According to PET-MAD-S 1.6 (machine-learned potential), SrHg2P2 in P-3m1 has a lowest zone-center optical phonon frequency (negative if imaginary) of 45.32 cm⁻¹.

According to r2SCAN, silver aluminum disulfide in Amm2 has a strong-absorption onset (α = 10 μm⁻¹) of 3.134 eV, a power reflection coefficient at 589 nm of 20.27 %, a 589 nm refractive index of 2.633, a k at 589 nm of 0.100, a 193 nm refractive index of 2.461 and a k at 193 nm of 1.488. Experimentally, AgAlS2 (chalcopyrite, I-42d) has a refractive index of 2.3.

At the BEEF-vdW level, Ni3CuAg6Ru6 in Fmm2 (remark: doubtful: it includes the strain energy of another functional's geometry) shows a formation energy per atom of 0.42 eV atom⁻¹.

According to LDA, potassium pentasulfide in C2/m has a hole effective mass (harmonic mean over directions) of 0.480 m_0, a Voigt–Reuss–Hill shear modulus of 16.44 GPa, a Hill-averaged Young's modulus of 41.74 GPa, a polycrystalline Poisson's ratio ν (Hill average) of 0.269 and a polycrystalline longitudinal sound velocity of 4.550 km/s.

According to HSE06, AlCsS2 in C2/c has a calculated energy band gap of 4.51 eV.

At the r²SCAN-L level, Co6FeV in P-6m2 (remark: doubtful) shows a magnetic moment per atom of 1.05 μB/atom.

According to HSE06@PBE, GeSiO4 in P-42_1m (-0.8% (100) biaxial strain) has a calculated minimum direct band gap of 5.129 eV.

At the AM05 level, HNiOF in R3m (noncoplanar tetrahedral spin state) shows a maximum local spin moment of 1.519 μB and an energy relative to the FM-initialized state of 17.16 meV per Ni atom.

At the rev-vdW-DF2 level, LaNiAl in P-6m2 shows a density of electronic states g(E) within roughly 0.2 eV on either side of the Fermi level of 0.948 states/eV per atom and an average vF of 3.589 10⁵ m/s.

According to PBEsol+DMFT, Pd8TeSe in C2 has a calculated energy band gap of 0.00 eV.

At the HSE06 level, Co4PdPt in Cm (spins ferromagnetic) shows a magnetic moment per atom of 1.43 μB/atom.

At the PBEsol level, Ti3MoRu3Co in P4mm shows a calculated energy band gap of 0.00 eV.

At the OFR2 level, lithium hexafluoroplatinate(IV) in Fm-3m (remark: doubtful) shows a hole effective mass (harmonic mean over directions) of 2.928 m_0.

At the MACE-MPA-0 (machine-learned potential) level, Pd2P in Cmc2_1 shows a formation energy per atom of -0.42 eV atom⁻¹.

According to PET-MAD-S 1.6 (machine-learned potential), 1T-HfS2 in P-3m1 (remark: doubtful: it includes the strain energy of another functional's geometry) has a relative total energy (Fd-3m phase taken as zero) of -6.54 meV per atom.

At the TM level, copper(I) tetracyanoborate in P-43m (+2% (110) biaxial strain) shows a calculated energy band gap of 3.21 eV.

At the PET-OMAD-S+D3(BJ) (machine-learned potential) level, GaHg2RbTe4 in I222 (remark: doubtful: it relaxed to a cell whose proportions differ from the given one's by over 8%) shows a lowest zone-center optical phonon frequency (negative if imaginary) of 10.63 cm⁻¹.

At the PET-OMat-S (machine-learned potential) level, AgNaBeSiSe4 in C2 shows a highest Γ-point phonon frequency of the simulation cell of 540.2 cm⁻¹ and an E − E(I-4 order, 100% unlike pairs) of 33.25 meV per atom.

According to PBEsol, CrMnTiO6 in P312 (remark: not the ground state) has a V/N of 9.5 A^3/atom.

At the EAM (force field) level, Pt2AgCu3 in P4/mmm shows a V/N of 13.4 A^3/atom.

According to LDA, In2Au in Pnma has a density of electronic states g(E) within roughly 0.4 eV on either side of the Fermi level of 0.398 states/eV per atom.

At the r²SCAN+D3(BJ) level, W2NbS2Se4 in P3m1 shows a lattice parameter along the a axis of 3.311 Å, a c of 19.57 Å, a mass per unit volume of 7.515 g/cm³ and a mean NN distance of 2.509 Å.

At the r2SCAN level, MnSn2 in P4/mmm (remark: not the ground state; doubtful) shows an elastic stiffness coefficient c44 of 15.40 GPa, a polycrystalline Poisson's ratio ν (Hill average) of 0.359, a polycrystalline longitudinal sound velocity of 3.265 km/s, a polycrystalline transverse sound velocity of 1.533 km/s and an elastic-constant Debye temperature TD of 178.2 K.

At the PBEsol+DMFT level, Ti2HfSe6 in C2/m (-0.8% (001) biaxial strain) shows a calculated energy band gap of 0.00 eV.